Computed values

[ωB97X-D3(BJ)] gas-phase TS for protolytic formation of Nb(CH3S)Cl4 from NbCl5 and CH3SH with release of HCl, on the singlet potential energy surface: Nb-Cl distance (breaking bond) = 2.72 Å, Nb-Cl Mayer bond order (breaking bond) = 0.51, H-S distance (breaking bond) = 1.74 Å, H-S Mayer bond order (breaking bond) = 0.33, Nb-S distance (forming bond) = 2.50 Å, Nb-S Mayer bond order (forming bond) = 0.89